Simulation summary

Formula; Space group; Case; Functional; Result
Hf3Zr2MnGaSb2; Amm2; no spin; HSE03; "DOS within ~0.4 eV of E_F 0.491 states/eV per atom; total energy relative to the ferromagnetically initialized calculation 3313 meV per Mn atom"
AuIn2Pd2; I4mm, no. 107; -; rMS-RPBEl; DOS within ~0.2 eV of E_F 0.392 states/eV per atom